Calculated properties

r2SCAN+rVV10 gives CsSrBSe3 (space group P213) (no spin) an enthalpy of formation of -1.3 eV/atom.